DFT results

cubic MnRuNiAl intermetallic [F-43m, No. 216], +1.5% [001] uniaxial strain | DFT (PBEsol) | softest optical mode frequency at q = 0 (negative if unstable) 198.3 cm⁻¹
PbMoF6 [R-3] | optB88-vdW (remark: doubtful: it includes the strain energy of another functional's geometry) | heat of formation -2.56 eV atom⁻¹
orthorhombic NbTaW$_{2}$Si$_{2}$ (niobium tantalum tungsten silicide) [Fmm2, No. 42] | revTPSS (remark: doubtful: it includes the strain energy of another functional's geometry) | heat of formation -0.42 eV atom⁻¹
orthorhombic KLaGe$_{2}$O$_{6}$ [Imm2, No. 44] | DFT (PBEsol) (remark: without LO-TO splitting) | highest optical phonon frequency at Γ 770 cm⁻¹
triclinic K$_{4}$PtP$_{2}$S$_{8}$ [P-1, No. 2] | HSE06 hybrid DFT | atomic volume 27.6 Å^3/atom
rhombohedral CaPbTe$_{2}$ (calcium lead telluride) [R-3m, No. 166] | AFQMC | cohesive energy (E$_{coh}$) 3.629 eV atom⁻¹
cubic Ca$_{3}$MgO (calcium magnesium oxide) [Pm-3m, No. 221] | HISS | calculated band gap 0.00 eV
orthorhombic Mo$_{5}$Al intermetallic [Cmmm, No. 65] | HSE06 hybrid DFT | softest optical mode frequency at q = 0 (negative if unstable) 126.1 cm⁻¹
cubic VCo intermetallic [Pm-3m, No. 221] | PET-OMat-S (machine-learned potential) | heat of formation -0.09 eV atom⁻¹
PdNiIn2 [Fm-3m] | PBEsol+SOC | calculated band gap 0.00 eV
tetragonal BaPdSi$_{3}$ (barium palladium silicide) [I4mm, No. 107] | r²SCAN+SOC | atomic volume 19.9 Å^3/atom
tetragonal BaSrCu$_{2}$ intermetallic [P4/mmm, No. 123], lattice fixed to that of BaSrZn$_{2}$ | r2SCAN meta-GGA | phonon-induced electrical resistivity parallel to the basal plane at room temperature 56.00 μΩ-cm | c-axis ρ$_{e}$-ph at room temperature 55.55 μΩ-cm | λ 0.836 | electron MFP at room temperature 2.876 nm
tetragonal Zn$_{2}$SnSe$_{4}$ (zinc tin selenide) [I-4, No. 82], under 1.5 GPa | r2SCAN meta-GGA | softest optical mode frequency at q = 0 (negative if unstable) 71.23 cm⁻¹ | ε$_{∞}$ (isotropic average) 7.276 | zero-frequency electronic refractive index (directional average) 2.697
Sr2ScSbO6 [C2/m] | DFT (PBEsol) | modulus of rigidity (Hill average) 74.60 GPa | Hill Young's modulus E$_{H}$ 192.9 GPa | Poisson's ratio (Voigt–Reuss–Hill average) 0.293 | polycrystalline longitudinal sound velocity 6.749 km/s | S-wave velocity of the polycrystalline material 3.651 km/s
cubic copper(I) tetracyanoborate [P-43m, No. 215], -3% [001] uniaxial strain | r2SCAN meta-GGA | softest optical mode frequency at q = 0 (negative if unstable) 79.73 cm⁻¹ | ε$_{∞}$ (isotropic average) 3.128 | zero-frequency electronic refractive index (directional average) 1.769 | refractive index difference n$_{e}$ − n$_{o}$ -0.032
Cd3ZnO4 [P-43m], +1% biaxial strain in the (110) plane | r²SCAN+D3(BJ)-ATM | atomic volume 15.0 Å^3/atom